DFT-r2SCAN predicts that solute Os atoms in Nb2N (space group P-31m, no. 162) (rich limits set by the pure elements or spontaneous vacancies, ignoring other compounds) (remark: not checked against measurements) has an activation energy for interstitial diffusion at equilibrium under Nb-rich conditions, referenced to the most stable site of 4.69 eV and an activation energy for interstitial diffusion at equilibrium under N-rich conditions, referenced to the most stable site of 6.27 eV. RPBE on r2SCAN geometries predicts that dissolved Ga in HfC (space group Fm-3m) (rich limits set by the pure elements or spontaneous vacancies, ignoring other compounds) (remark: not checked against measurements) has an activation energy for interstitial diffusion at equilibrium under Hf-rich conditions, referenced to the most stable site of 5.99 eV and an activation energy for interstitial diffusion at equilibrium under C-rich conditions, referenced to the most stable site of 5.00 eV. PBEsol on r2SCAN geometries predicts that dissolved Mn in MoSi2 (space group I4/mmm) (rich limits set by the pure elements or spontaneous vacancies, ignoring other compounds) (remark: not checked against measurements; may not be converged with the cell's size; this route is in doubt) has an activation energy for interstitial diffusion at equilibrium under Mo-rich conditions, referenced to the most stable site of 5.74 eV and an activation energy for interstitial diffusion at equilibrium under Si-rich conditions, referenced to the most stable site of 7.54 eV. PBEsol on r2SCAN geometries predicts that dissolved Be in Pd2Si (space group P-62m) (rich limits set by the pure elements or spontaneous vacancies, ignoring other compounds) (remark: not checked against measurements) has an activation energy for interstitial diffusion at equilibrium under Pd-rich conditions, referenced to the most stable site of 3.02 eV and an activation energy for interstitial diffusion at equilibrium under Si-rich conditions, referenced to the most stable site of 1.77 eV. PBEsol on r2SCAN geometries gives dissolved Re in WN (space group Pm-3m) (rich limits set by the pure elements or spontaneous vacancies, ignoring other compounds) (remark: not checked against measurements) an activation energy for interstitial diffusion at equilibrium under W-rich conditions, referenced to the most stable site of 5.83 eV and an activation energy for interstitial diffusion at equilibrium under N-rich conditions, referenced to the most stable site of 6.92 eV. DFT-r2SCAN predicts that solute Ag atoms in MoP (space group P-6m2, no. 187) (rich limits set by the pure elements or spontaneous vacancies, ignoring other compounds) (remark: not checked against measurements) has an activation energy for interstitial diffusion at equilibrium under Mo-rich conditions, referenced to the most stable site of 5.66 eV and an activation energy for interstitial diffusion at equilibrium under P-rich conditions, referenced to the most stable site of 6.50 eV. PBEsol on r2SCAN geometries predicts that solute Ta atoms in Ni3Si (space group Pm-3m, no. 221) (rich limits set by the pure elements or spontaneous vacancies, ignoring other compounds) (remark: not checked against measurements; a lower, disordered structure isn't counted; this route is in doubt) has an activation energy for interstitial diffusion at equilibrium under Ni-rich conditions, referenced to the most stable site of 7.50 eV and an activation energy for interstitial diffusion at equilibrium under Si-rich conditions, referenced to the most stable site of 5.83 eV. PBEsol on r2SCAN geometries predicts that dissolved Mo in HfB2 (space group P6/mmm) (rich limits set by the pure elements or spontaneous vacancies, ignoring other compounds) (remark: not checked against measurements; may not be converged with the cell's size; this route is in doubt) has an activation energy for interstitial diffusion at equilibrium under Hf-rich conditions, referenced to the most stable site of 12.61 eV and an activation energy for interstitial diffusion at equilibrium under B-rich conditions, referenced to the most stable site of 15.84 eV. RPBE on r2SCAN geometries gives dissolved Re in TiSi2 (space group Cmcm) (rich limits set by the pure elements or spontaneous vacancies, ignoring other compounds) (remark: not checked against measurements) an activation energy for interstitial diffusion at equilibrium under Ti-rich conditions, referenced to the most stable site of 4.93 eV and an activation energy for interstitial diffusion at equilibrium under Si-rich conditions, referenced to the most stable site of 4.72 eV. RPBE on r2SCAN geometries predicts that solute Nb atoms in TiN (space group Fm-3m, no. 225) (rich limits set by the pure elements or spontaneous vacancies, ignoring other compounds) (remark: not checked against measurements; this route is in doubt) has an activation energy for interstitial diffusion at equilibrium under Ti-rich conditions, referenced to the most stable site of 10.97 eV and an activation energy for interstitial diffusion at equilibrium under N-rich conditions, referenced to the most stable site of 12.73 eV. optB86b-vdW on r2SCAN geometries predicts that solute Au atoms in NbC (space group Fm-3m, no. 225) (rich limits set by the pure elements or spontaneous vacancies, ignoring other compounds) (remark: not checked against measurements; this route is in doubt) has an activation energy for interstitial diffusion at equilibrium under Nb-rich conditions, referenced to the most stable site of 8.21 eV and an activation energy for interstitial diffusion at equilibrium under C-rich conditions, referenced to the most stable site of 8.08 eV. RPBE on r2SCAN geometries gives solute Ni atoms in MoC (space group P-6m2, no. 187) (rich limits set by the pure elements or spontaneous vacancies, ignoring other compounds) (remark: not checked against measurements) an activation energy for interstitial diffusion at equilibrium under Mo-rich conditions, referenced to the most stable site of 4.54 eV and an activation energy for interstitial diffusion at equilibrium under C-rich conditions, referenced to the most stable site of 4.91 eV.